hexagonal germanium(IV) oxide, Si_Ge–Al_Ge center, charge +1, spin 1, about C1 symmetry, nucleus: Ge with 4 O at 1.71 to 1.86 Å, 1.86 Å from the atom with the most spin | r2SCAN on HSE06 geometries | nuclear quadrupole coupling constant CQ of ⁷³Ge -48.5 MHz | ∫(ρ↑ − ρ↓) dV over the atom's Voronoi cell -0.013 electrons
corundum (aluminum(III) oxide), La_Al–Ge_Al center, charge +2, spin 1/2, about C1 symmetry, nucleus: Ge with 6 O at 1.87 to 1.94 Å, part of the defect, 5.34 Å from the atom with the most spin | r2SCAN on HSE06 geometries | nuclear quadrupole coupling constant CQ of ⁷³Ge -4.27 MHz | ∫(ρ↑ − ρ↓) dV over the atom's Voronoi cell 0.000 electrons